Computed values

compound  space group  system  functional  formation energy E_f [eV]
tetragonal NiMn₂N₂  I4/mmm  Va(N)⁰ defect, at the N-rich extreme  r2SCAN  1.0
monoclinic La₂RhZn  P2₁/m  Va(La)⁰ defect, at the La-rich extreme  r2SCAN  1.6
orthorhombic TiSnO₄  Cmmm  Va(Sn)⁰ defect, at the Sn-rich extreme  r2SCAN  10.3
cubic HfO2  Fm-3m  neutral O vacancy, O-rich  r2SCAN  6.4